First-principles data

BaZrN2 [R-3m] / PET-OMAD-S (machine-learned potential) / volume per atom: 16 Å³ per atom
Cu₃Mo₄YO₁₂ [Im3̄] / r2SCAN / enthalpy of formation: -1.8 eV atom⁻¹
Ba₅As₂OSe [P4/mmm] / HSE06 / computed minimum direct energy gap: 1.256 eV / arithmetic mean of the Voigt and Reuss shear moduli: 23.14 GPa / aggregate Young's modulus Y (VRH): 57.99 GPa / elastic tensor component C11: 79.89 GPa / elastic tensor component C12: 17.83 GPa / elastic tensor component C13: 20.87 GPa
GaY₂Sc₂P₅ [R3̄m] / PET-OMAD-S (machine-learned potential) (remark: without LO-TO splitting) / top zone-centre optical mode: 340 cm-1
SrTiO3 [Amm2], on the lattice of BaTiO3 / HSE06 / effective mass of electrons: 0.80 m_0; vs experimental value: SrTiO3 (phase not stated): electron mass 5.1 m_e (7.5e+19 carriers per cm³, 4.2 K, density-of-states, all ellipsoids, n-type hydrogen-reduced, magnetic susceptibility)
GaHf₄O₈ [F4̄3m], (001) biaxial strain, ε∥ = -1.5%, ε⊥ = 0 / r2SCAN / density of electronic states g(E) within roughly 0.4 eV on either side of the Fermi level: 0.219 states/eV per atom / E_strained − E_unstrained: 5.437 meV atom⁻¹ / mean in-plane stress σ∥ (positive = tensile): -3.965 GPa
Ca₂SrN₂ [P3̄m1] / LDA (remark: doubtful: it includes the strain energy of another functional's geometry) / enthalpy of formation: -1.0 eV atom⁻¹
InGa5BAs7 [R3m] / PBEsol / volume per atom: 22 Å³ per atom
La2Co2Pb [R-3m] / r2SCAN / density: 6.678 g/cc / average nearest-neighbour interatomic distance: 2.673 angstrom / unit-cell edge length a: 4.449 angstrom / lattice constant c: 26.23 angstrom / ⟨d⟩ from the Pb site to its 6 NNs: 2.641 angstrom
hexagonal SrNiO3 [P63/mmc], at 9 GPa / vdW-DF / computed minimum direct energy gap: 1.173 eV
C₁₂H₁₆Cl₂CuN₄O₂ [P1̄] / HSE06+D3(BJ) / computed E_gap: 3.2 eV
PtBaGe [P2₁3] / r2SCAN / enthalpy of formation: -1.0 eV atom⁻¹